(10-10) Sc$_2$VN$_3$ surface [P-3m1], 7.9-Å-thick slab; RPBE; D(E) averaged from about 0.2 eV below to about 0.2 eV above E$_F$: 0.421 states/eV per atom
(100) BaCuNiAs$_2$ surface [I-4m2], 6.3-Å-thick slab; DFT (PBE); D(E) averaged from about 0.2 eV below to about 0.2 eV above E$_F$: 0.844 states/eV per atom
InP, (001) film, about 14 Å thick, with B for the outermost In; DFT-LDA (remark: doubtful); D(E) averaged from about 0.2 eV below to about 0.2 eV above E$_F$: 0.445 states/eV per atom
Ba3Al2Si2 [Immm], (100) surface, 10.6 Å film; PBE+D3(BJ); D(E) averaged from about 0.2 eV below to about 0.2 eV above E$_F$: 0.923 states/eV per atom
Au2Cu [P-3m1], (0001) surface, 20.1 Å film; WC; D(E) averaged from about 0.2 eV below to about 0.2 eV above E$_F$: 0.293 states/eV per atom
(100) ordered Zr$_{0.5}$Ti$_{0.5}$Si surface [Pmn2$_1$], 5.6-Å-thick slab; DFT (PBE); D(E) averaged from about 0.2 eV below to about 0.2 eV above E$_F$: 0.543 states/eV per atom
NbZrN2 [P-6m2], (11-20) surface, 6.1 Å film; r2SCAN meta-GGA; D(E) averaged from about 0.2 eV below to about 0.2 eV above E$_F$: 0.471 states/eV per atom
(100) calcium copper oxychloride surface [I4/mmm], 5.7-Å-thick slab; DFT-LDA (remark: doubtful); D(E) averaged from about 0.2 eV below to about 0.2 eV above E$_F$: 0.276 states/eV per atom